{"compound": "amorphous Al2SiO5", "system": "reaction Al-O + H2O → Al-OH + H-O of one molecule with one Al-O bond, at one 1.81 Å bond picked as typical, with the attacked Al bonded to 4 O, and the leaving O to 3 Al at angles of 110° and 115° to the bond", "method": "rev-vdW-DF2 on r2SCAN+rVV10 geometries", "remark": "the same calculation in r2SCAN+rVV10 missed its lab check on reaction energies; a learned potential made the glass; other bonds change too; the search is unsure in glasses with a metal; the attacked bond doesn't fully break", "reaction energy (from the free gas and the empty glass, negative if favourable) [eV]": 0.10}
{"compound": "breakup of the adsorbed nickel complex Ni(cyclo[CCHCHCHCH])(NO) into surface-bound Ni(NO) and cyclo[CCHCHCHCH] fragments on NiAl(110) terminated by aluminum and nickel", "method": "rev-vdW-DF2", "remark": "the barrier may be too low, as DFT didn't follow the whole path; DFT didn't follow the whole path", "Ni-C distance in the transition state (breaking bond) [Å]": 3.35, "magnitude of the transition state's imaginary frequency (rigid slab) [cm-1]": 71, "net Bader charge on the adsorbate in the transition state [e]": -2.67, "zero-point correction to the forward barrier [eV]": -0.07}
{"compound": "reaction P2H4(g) + e⁻ → PH2PH⁻(g) + H(g)", "system": "parent molecule: diphosphane", "method": "r2SCAN-D4//ωB97X-D3(BJ)", "remark": "not checked against measurements", "thermochemical threshold energy at 0 K [eV]": 1.71}
{"compound": "amorphous InGaZnO4 of low density (4.75 g/cm³)", "system": "O atom (bonded to 1 In and 2 Ga at 1.84 to 2.14 Å), defect-free, quenched sample 3", "method": "r²SCAN", "remark": "such values missed their lab check; a learned potential made the glass", "quadrupole coupling C_Q of ¹⁷O [MHz]": 4.35, "field-gradient asymmetry η": 0.22}
{"compound": "wurtzite GaN with Sc on 50% of the cation sites", "system": "(0001) film at -1% biaxial strain, one quasi-random Ga24Sc24N48 cell, uniform polarization reversal through the layered hexagonal structure", "method": "DFT-LDA", "remark": "not checked against measurements", "switching barrier [meV per formula unit]": 200.5, "energy of the reversed state relative to the start, with the dopants left in place [meV per formula unit]": 1.4}
{"compound": "bare Mo(110)", "system": "inhibitor layer of 1-hexyne (bound by BuCCH → C6H9* + ½ H2), 1.54 nm² cell", "method": "r2SCAN+rVV10", "remark": "this method missed its lab check on layers' densities and losses", "saturation coverage (until sites run out or further molecules gain over 2.0 eV less than the first) [molecules per nm²]": 5.9}
{"compound": "Ga-Zn-O in the amorphous phase (Ga:Zn at. ratio 5:1)", "system": "O atom (neighbours Ga at 1.88 Å (which has 4 O), Ga at 1.98 Å (4 O), Ga at 2.05 Å (5 O), Zn at 2.15 Å (4 O); 3.74 Å from the defect) at an O vacancy holding one H (charge -1; as H on metal; the missing O was bonded to 3 Ga; nearest metals Ga at 1.3 Å, Ga at 2.0 Å, Ga at 2.4 Å, Ga at 3.0 Å and Ga at 3.5 Å)", "method": "r²SCAN", "remark": "such values missed their lab check; a learned potential made the glass; metals trap two of the electrons, and in HSE06 such forms are almost never as stable as charge +1", "quadrupole coupling C_Q of ¹⁷O [MHz]": 2.12, "field-gradient asymmetry η": 0.66}
{"compound": "the gas-phase reaction Sc(NiPr2)3 → Sc(NiPr2)2 + NiPr2", "method": "PBE0-D3(BJ)", "remark": "not checked against measurements", "bond dissociation enthalpy at 298 K [kJ/mol]": 363.0, "reaction entropy at 298 K and 1 bar [J/(mol K)]": 233}
{"compound": "free-standing (101) slab of tetragonal (P42/nmc) HfO2 with 6 cation layers", "system": "indexed on a 3.6 × 3.6 × 5.2 Å cell, bare, doped with 1 Al for Hf and 1 F for O per 45 Å² cell, dopants in the second cation layer", "method": "LDA on r2SCAN+rVV10 geometries", "remark": "the same calculation in r2SCAN+rVV10 missed its lab check; the doped film is only metastable; the doped film is only metastable with the dopants in the middle", "segregation energy from the film's middle (negative if favorable) [eV per Al]": -0.018}
{"compound": "amorphous SiO2 with a surface OH density of 4.1 nm⁻²", "system": "surface O atom (bonded to Si, and to Si of the adsorbate; 0.4 Å below the adsorbate-free surface's top heavy atom) beside the adsorbed product of the step O-H* + Si(OEt)4 → O-Si(OEt)3* + EtOH, surface coverage 0.69 nm⁻²", "method": "r2SCAN on r2SCAN+rVV10 geometries", "remark": "one small patch, and a learned potential made the glass; the surface is metastable, as it has a lower form; the product may have lower forms", "Bader charge of O (ground state) [e]": -1.62, "Bader charge of O (with the core hole, counting its charge) [e]": -0.90}
{"compound": "amorphous phase of In-Ga-Zn-O with 3:1:2 cation stoichiometry", "system": "O atom (bonded to 2 In and 2 Zn at 1.98 to 2.43 Å), non-defective cell, melt-quench realization 6", "method": "HSE06 on r2SCAN geometries", "remark": "such values missed their lab check; a learned potential made the glass", "quadrupole coupling C_Q of ¹⁷O [MHz]": 3.90}
{"compound": "bare NiSi(010), in the setting Pnma, whose b is the shortest axis", "system": "Cl atom (bonded to Zr) of intact adsorbed ZrCl4, coverage 0.89 per nm²", "method": "r2SCAN+rVV10", "remark": "the thin slab distorts; the surface is metastable, as it has a lower form; a bond of the surface opens", "bond length Cl-Zr [Å]": 2.40, "height above the adsorbate-free surface's top heavy atom [Å]": 2.5}
{"compound": "the reaction CH3CH2NHCH3* → CH3CHNHCH3* + H* on Ir(111)", "method": "r2SCAN+rVV10//rev-vdW-DF2", "remark": "not checked against measurements", "reaction energy (each species adsorbed separately) [eV]": -0.44}
{"compound": "amorphous phase of In-Ga-Zn-O with 2:2:1 cation stoichiometry", "system": "O atom (bonded to 3 In and 1 Zn at 1.95 to 2.24 Å), non-defective cell, melt-quench realization 3", "method": "HSE06 on r2SCAN geometries", "remark": "such values missed their lab check; a learned potential made the glass", "quadrupole coupling C_Q of ¹⁷O [MHz]": -1.98}
{"compound": "the gas-phase dissociative ionization e⁻ + HfF3(NMe2) → HfF2(NMe2) + F⁺ + 2 e⁻", "method": "PBE0-D3(BJ)//ωB97X-D3(BJ)", "remark": "not checked against measurements", "thermochemical threshold energy at 0 K [eV]": 24.13}
{"compound": "Ru(0001), with a quarter layer of O in hcp hollows (2×2)", "system": "surface Ru atom (bonded to O and 9 Ru, and to 2 O of the adsorbate; 1.0 Å below the adsorbate-free surface's top heavy atom) beside reacted RuO4 (split into O2Ru (on Ru) and 2 × O (on Ru)), coverage 0.99 per nm²", "method": "PBEsol ΔSCF on r2SCAN+rVV10 geometries", "remark": "its lab check passed, but had no case like this; other products may be lower", "core-level Ru 3d5/2 binding energy (from the Fermi level, calibrated to one measured line) [eV]": 280.55, "core-level Ru 3d5/2 binding-energy shift (relative to the substrate's own line) [eV]": 0.56}
{"compound": "an adatom of In on free-standing monolayer 1T-SnS2", "method": "HSE", "remark": "the defect holds the carrier little better than the perfect sheet does; such values missed their lab check", "transition level above valence band (+2/+1) [eV]": -0.36, "transition level below conduction band (+2/+1) [eV]": 2.88, "transition level relative to the vacuum level (+2/+1) [eV]": -7.80}
{"compound": "vacancy of Sb beside a vacancy of Sb in free-standing monolayer antimonene (buckled honeycomb)", "method": "r2SCAN+rVV10", "most stable charge with Fermi level in mid gap [e]": 0.00}
{"compound": "a free-standing (001) film of 6 cation layers cut from polar orthorhombic (Pca21) Hf0.5Zr0.5O2", "system": "polar axis c, Hf and Zr in alternate planes, 1×2 cell, with 2 × (OH⁻ added on the positive face and H⁺ added on the negative face), doped with 1 Sr for Hf and 1 O vacancy per 53 Å² cell, dopants in the outermost cation layer at the polarization's positive face", "method": "PBEsol on r2SCAN+rVV10 geometries", "remark": "not checked against measurements; includes a lasting rearrangement of the host", "solution energy (taking up rock-salt SrO and giving off monoclinic HfO2) [eV per Sr]": -1.283}
{"compound": "SiMe4 adsorbed on Si0.5Ge0.5(100)-(2×1), with one Cl on each dimer atom", "system": "coverage 0.82 per nm², intact", "method": "HSE06-D3//r2SCAN+rVV10", "remark": "not checked against measurements; one random arrangement of the alloy", "adsorption energy (negative if bound) [eV]": -0.33}
{"compound": "zircon-type ZrSiO4", "system": "Zr vacancy defect (v(Zr)), charge -4, atom: O with 1 Si at 1.59 Å and 1 Zr at 2.06 Å, 2.2 Å from the defect", "method": "HSE06 ΔSCF on r2SCAN geometries", "remark": "such values missed their lab check", "core-level O 1s binding-energy shift (relative to the perfect crystal) [eV]": -2.28}
{"compound": "Al-doped Ge (Fd-3m, 3.12 at.% substitutional Al, 1.4×10²¹ cm⁻³)", "system": "neutral dopants in a periodic supercell, undoped r2SCAN lattice parameters, without SOC, CBM taken at L", "method": "r²SCAN", "remark": "not checked against measurements", "number of free holes per dopant": 1}
{"compound": "Ca-doped zincblende GaN (6.25% cation substitution) with charge-compensating vacancies on 2.08% of the N sites", "system": "σ = 0, single SQS configuration, Ga45Ca3N47", "method": "r2SCAN+rVV10", "remark": "not checked against measurements", "energy relative to the wurtzite phase [meV per formula unit]": 23.1}
{"compound": "gas-phase bond fission of GeF2Br2 yielding GeFBr2 + F", "method": "PBE0-D3(BJ)//ωB97X-D3(BJ)", "remark": "not checked against measurements", "bond dissociation energy at 0 K [eV]": 4.87}